r2SCAN+U gives NaSrCrF<sub>6</sub> (space group P2<sub>1</sub>/c) an elastic constant C<sub>44</sub> of 30.3 GPa, an elastic constant C<sub>55</sub> of 29.0 GPa, an elastic constant C<sub>66</sub> of 28.3 GPa, an elastic constant C<sub>15</sub> of 14.4 GPa, an elastic constant C<sub>25</sub> of -0.3 GPa and an elastic constant C<sub>35</sub> of 11.4 GPa.

r2SCAN+rVV10 predicts that C<sub>8</sub>H<sub>4</sub>O<sub>4</sub>Sn (space group C2) has an elastic constant C<sub>44</sub> of 10.4 GPa, an elastic constant C<sub>55</sub> of 8.4 GPa, an elastic constant C<sub>66</sub> of 8.3 GPa, an elastic constant C<sub>15</sub> of 4.1 GPa, an elastic constant C<sub>25</sub> of -0.6 GPa and an elastic constant C<sub>35</sub> of -0.2 GPa.

r2SCAN gives AgTeO4 (space group Cccm) an elastic constant C<sub>44</sub> of 26.6 GPa, an elastic constant C<sub>55</sub> of 11.4 GPa and an elastic constant C<sub>66</sub> of 15.8 GPa.

r2SCAN gives Ca3Au2Zn2P4 (space group P-3m1) an elastic constant C<sub>11</sub> of 158 GPa, an elastic constant C<sub>12</sub> of 71.6 GPa, an elastic constant C<sub>13</sub> of 36.2 GPa, an elastic constant C<sub>33</sub> of 107 GPa, an elastic constant C<sub>44</sub> of 35.0 GPa and an elastic constant C<sub>14</sub> of -1.8 GPa.

r2SCAN+rVV10 gives B<sub>4</sub>O<sub>5</sub>F<sub>2</sub> (space group C2/m) (remark: elastically unstable) an elastic constant C<sub>46</sub> of 7.0 GPa.

r2SCAN predicts that nickel disulfide (space group Pnnm) has an elastic constant C<sub>11</sub> of 209 GPa, an elastic constant C<sub>12</sub> of 50.9 GPa, an elastic constant C<sub>13</sub> of 50.8 GPa, an elastic constant C<sub>22</sub> of 195 GPa, an elastic constant C<sub>23</sub> of 43.5 GPa and an elastic constant C<sub>33</sub> of 160 GPa.

r2SCAN predicts that RbZn<sub>2</sub>(HPO<sub>4</sub>)(PO<sub>4</sub>) (space group P-1) has an elastic constant C<sub>11</sub> of 66.2 GPa, an elastic constant C<sub>12</sub> of 28.5 GPa, an elastic constant C<sub>13</sub> of 32.1 GPa, an elastic constant C<sub>22</sub> of 65.9 GPa, an elastic constant C<sub>23</sub> of 33.9 GPa and an elastic constant C<sub>33</sub> of 69.3 GPa.

r2SCAN gives Sc<sub>6</sub>Pt<sub>5</sub>Al (space group P2/m) an elastic constant C<sub>44</sub> of 26.0 GPa, an elastic constant C<sub>55</sub> of 28.4 GPa, an elastic constant C<sub>66</sub> of 61.5 GPa, an elastic constant C<sub>15</sub> of -0.2 GPa, an elastic constant C<sub>25</sub> of 0.0 GPa and an elastic constant C<sub>35</sub> of 0.4 GPa.

r2SCAN predicts that Ba<sub>2</sub>Sr<sub>3</sub>Au<sub>2</sub> (space group C2/m) has an elastic constant C<sub>11</sub> of 24.6 GPa, an elastic constant C<sub>12</sub> of 11.7 GPa, an elastic constant C<sub>13</sub> of 9.5 GPa, an elastic constant C<sub>22</sub> of 36.0 GPa, an elastic constant C<sub>23</sub> of 11.0 GPa and an elastic constant C<sub>33</sub> of 28.8 GPa.

r2SCAN+rVV10 predicts that C<sub>12</sub>H<sub>13</sub>NO<sub>4</sub> (space group P-1) has an elastic constant C<sub>11</sub> of 32.4 GPa, an elastic constant C<sub>12</sub> of 10.5 GPa, an elastic constant C<sub>13</sub> of 12.7 GPa, an elastic constant C<sub>22</sub> of 13.7 GPa, an elastic constant C<sub>23</sub> of 9.8 GPa and an elastic constant C<sub>33</sub> of 14.0 GPa.

r2SCAN predicts that Hf2TiRh3 (space group Immm) has an elastic constant C<sub>44</sub> of 91.9 GPa, an elastic constant C<sub>55</sub> of 39.7 GPa and an elastic constant C<sub>66</sub> of 89.1 GPa.

r2SCAN predicts that Mg<sub>14</sub>CdZnO<sub>16</sub> (space group Pmmm) has an elastic constant C<sub>44</sub> of 138 GPa, an elastic constant C<sub>55</sub> of 136 GPa and an elastic constant C<sub>66</sub> of 139 GPa.

r2SCAN gives Y<sub>2</sub>RuAg (space group Fm-3m) an elastic constant C<sub>11</sub> of 142 GPa, an elastic constant C<sub>12</sub> of 73.6 GPa and an elastic constant C<sub>44</sub> of 35.5 GPa.

r2SCAN gives Fe<sub>2</sub>Pt<sub>9</sub>Ga (space group P4/mmm) an elastic constant C<sub>11</sub> of 333 GPa, an elastic constant C<sub>12</sub> of 206 GPa, an elastic constant C<sub>13</sub> of 201 GPa, an elastic constant C<sub>33</sub> of 333 GPa, an elastic constant C<sub>44</sub> of 102 GPa and an elastic constant C<sub>66</sub> of 114 GPa.

r2SCAN+U predicts that MnV<sub>5</sub>(PO<sub>4</sub>)<sub>6</sub> (space group P1) has an elastic constant C<sub>44</sub> of 52.9 GPa, an elastic constant C<sub>55</sub> of 51.6 GPa, an elastic constant C<sub>66</sub> of 40.3 GPa, an elastic constant C<sub>14</sub> of 4.1 GPa, an elastic constant C<sub>15</sub> of -21.0 GPa and an elastic constant C<sub>16</sub> of -11.5 GPa.

r2SCAN+rVV10 gives Ba2EuCl7 (space group P21/c) an elastic constant C<sub>44</sub> of 17.1 GPa, an elastic constant C<sub>55</sub> of 16.2 GPa, an elastic constant C<sub>66</sub> of 16.0 GPa, an elastic constant C<sub>15</sub> of 0.3 GPa, an elastic constant C<sub>25</sub> of -0.9 GPa and an elastic constant C<sub>35</sub> of 1.1 GPa.

r2SCAN+rVV10 predicts that vanadium pentoxide (space group P2<sub>1</sub>/c) has an elastic constant C<sub>11</sub> of 102 GPa, an elastic constant C<sub>12</sub> of 7.6 GPa, an elastic constant C<sub>13</sub> of 8.9 GPa, an elastic constant C<sub>22</sub> of 62.5 GPa, an elastic constant C<sub>23</sub> of 19.1 GPa and an elastic constant C<sub>33</sub> of 71.4 GPa.

r2SCAN predicts that K<sub>2</sub>Ni<sub>3</sub>Se<sub>4</sub> (space group Fddd) has an elastic constant C<sub>44</sub> of 9.2 GPa, an elastic constant C<sub>55</sub> of 7.5 GPa and an elastic constant C<sub>66</sub> of 12.6 GPa.

r2SCAN predicts that Sr6AlIr2O12 (space group C2/m) has an elastic constant C<sub>46</sub> of 0.0 GPa.

r2SCAN predicts that Ba<sub>2</sub>LaNbO<sub>6</sub> (space group C2/m) has an elastic constant C<sub>46</sub> of -9.0 GPa.

r2SCAN gives MgNi<sub>4</sub>In (space group F-43m) an elastic constant C<sub>11</sub> of 220 GPa, an elastic constant C<sub>12</sub> of 114 GPa and an elastic constant C<sub>44</sub> of 59.6 GPa.

r2SCAN gives olivine-type NaTbGeO<sub>4</sub> an elastic constant C<sub>44</sub> of 43.0 GPa, an elastic constant C<sub>55</sub> of 50.4 GPa and an elastic constant C<sub>66</sub> of 48.3 GPa.

r2SCAN gives Sr<sub>3</sub>Ag<sub>2</sub>O<sub>5</sub> (space group Immm) an elastic constant C<sub>11</sub> of 139 GPa, an elastic constant C<sub>12</sub> of 29.3 GPa, an elastic constant C<sub>13</sub> of 38.3 GPa, an elastic constant C<sub>22</sub> of 244 GPa, an elastic constant C<sub>23</sub> of 104 GPa and an elastic constant C<sub>33</sub> of 238 GPa.

r2SCAN gives TiPd<sub>4</sub>Al (space group C2/m) an elastic constant C<sub>11</sub> of 219 GPa, an elastic constant C<sub>12</sub> of 148 GPa, an elastic constant C<sub>13</sub> of 137 GPa, an elastic constant C<sub>22</sub> of 197 GPa, an elastic constant C<sub>23</sub> of 171 GPa and an elastic constant C<sub>33</sub> of 216 GPa.